Computed values

At the PET-MAD-S 1.6 (machine-learned potential) level, Ag2 Bi1 Cs2 K2 Sb1 (Pm) shows a B0 of 16 GPa.